First-principles data

formula; space group; case; method; strain-induced change in total energy [meV/atom]; ⟨σ∥⟩ (tension positive) [GPa]
In5GaN6; Pmm2; +1.5% biaxial strain in the (001) plane; MACE-MPA-0 (machine-learned potential); 2.768; 1.904